Simulation summary

CsNa2TaS4 in #121 by GGA-PBEsol -> lattice parameter along the a axis 7.220 Å, c-axis length 8.816 Å, ρ_calc 3.527 g/cm3, mean nearest-neighbor separation 2.558 Å, mean S NN distance 2.276 Å
Rh2O3(II)-type alumina, Ce-for-Al substitution, 1 out of 16 by HSE -> computed maximum gap around the Fermi energy 3.447 eV, computed energy gap between occupied and unoccupied states 3.064 eV, net magnetic moment of the simulation cell (spin only) 1 μ_B, largest local magnetic moment (spin contribution) 0.900 μ_B; vs measured: undoped Al2O3 (phase not stated): band gap 9.0 eV (approximate)
Rh5CoAl4, (110) film, about 8 Å thick, with Ni for the outermost Al by r²SCAN -> N(E) within ~0.2 eV of EF 0.651 states/eV per atom, spin polarisation near the Fermi level -60.22 %, largest local magnetic moment (spin contribution) 2.408 μ_B
(11-20) CsLiSnCl6 surface in #149, thickness t = 9.8 Å by r²SCAN -> computed E_gap 1.9 eV
nickel tantalate in #136, Zn-for-Ta substitution, 1 out of 8 by r²SCAN -> computed maximum gap around the Fermi energy 0.638 eV, computed energy gap between occupied and unoccupied states 0.000 eV
(11-20) KMgSbCl6 surface in #149, thickness t = 10.0 Å by r²SCAN+D3(BJ) -> surface energy per unit area 0.3 J/m2
ordered Mg0.2Cd0.8S in #8 by BLYP -> computed maximum gap around the Fermi energy 1.275 eV, computed energy gap between occupied and unoccupied states 1.275 eV
In3Ga3SeTe5 in Cm by HISS -> effective mass of electrons 0.23 m_e
(010) B4P2AsSb surface in #8, thickness t = 8.4 Å by HSE -> computed E_gap 1.1 eV
Fe6CoNi in #123 by EAM (force field) -> alloy formation enthalpy from the Fm-3m parent compounds Fe3Co and Fe3Ni 0.106 meV per atom
Sr2Cu4AsSb3 in #115, neutral antisite Sb on the Cu sublattice (site 2 of 3), supercell of 30 atoms by HSEsol -> N(E) within ~0.4 eV of EF 0.212 states/eV per atom
SrTiF5 in #15, neutral native F interstitial, supercell of 28 atoms by r²SCAN+rVV10 -> net magnetic moment of the simulation cell (spin only) 3 μ_B, largest local magnetic moment (spin contribution) 0.693 μ_B
BaSeP2O8 in #12 by SG4 (remark: doubtful) -> effective mass of electrons 0.99 m_e
(110) ZrPdAg surface in #107, thickness t = 12.3 Å by HSE (remark: doubtful: it includes the strain energy of another functional's geometry) -> surface energy per unit area 1.5 J/m2
La8Ir3PdAu4 in #166, neutral antisite Pd on the Au sublattice (site 1 of 2), supercell of 32 atoms by HSE12 -> N(E) within ~0.4 eV of EF 0.461 states/eV per atom
Pd3Cu2In in Cmmm, (010) surface, 18.5 Å film by GGA-PBEsol -> surface energy per unit area 1.4 J/m2
Hf3ZrIr4Sb4 in #111 by LDA -> volume 21 A^3/atom
ordered Fe2Ga0.5Al2.5 in #123 by r²SCAN (remark: doubtful: it includes the strain energy of another functional's geometry) -> enthalpy of formation -0.1 eV atom⁻¹
Sc4As3S in #65, neutral native As interstitial, supercell of 32 atoms by HISS -> N(E) within ~0.4 eV of EF 0.186 states/eV per atom
NbRhNi4 in #216, neutral Nb-site vacancy, supercell of 24 atoms by PBEsol+DMFT -> maximum dynamically screened moment of a d shell in the paramagnetic state 0.237 μ_B, largest unscreened (instantaneous) d-shell local moment 1.748 μ_B
SrHgO2, (11-20)-oriented slab, approximately 12 Å thick by HSE -> computed smallest valence-to-conduction band gap at the same k-point 3.844 eV
Mg2CuF8 in #12 by LDA+U -> magnetic moment per atom 0.1 μB/atom
Sr2Pd6Ga in #12 by PET-OMAD-S (machine-learned potential) -> volume 19 A^3/atom
InGaS3 in #169, Ir-for-In substitution, 1 out of 6 by GGA-PBEsol -> computed energy gap between occupied and unoccupied states 0.000 eV
Heusler TiCo2Al in Fm-3m, Ir substituting for Co, 1 in 16 by GGA-PBEsol -> N(E) within ~0.4 eV of EF 0.556 states/eV per atom, spin polarisation near the Fermi level 38.92 %, net magnetic moment of the simulation cell (spin only) 7.821 μ_B, largest local magnetic moment (spin contribution) 0.648 μ_B
CdHg3SeTe3 in Amm2, Cu substituting for Hg (next to 1 Se and 3 Te), 1 in 12 by GGA-PBEsol -> energy of substitution 0.4 eV
Mg4YPt5 in #123 by GGA-PBEsol -> enthalpy of formation -0.9 eV atom⁻¹
Ag4CuIn in P4/mmm by r²SCAN+D3(BJ) -> enthalpy of formation 0.0 eV atom⁻¹
CaZn2Sn2 in P4/nmm, neutral Zn vacancy (5-fold site), 30-atom cell by r²SCAN -> mean radial shift ⟨Δr⟩ of the defect's first neighbours (negative if inward) -0.190 Å, largest displacement of a host atom 0.433 Å
SrPt3Si2 in #191 by GGA-PBEsol -> bulk modulus 159 GPa
Hf2V3Fe in #166 by optB88-vdW -> N(E) within ~0.4 eV of EF 1.049 states/eV per atom
HfSSe in #8 by HSE06+D3 -> mean separation ⟨d⟩ between hafnium and its 6 closest neighbors 2.596 Å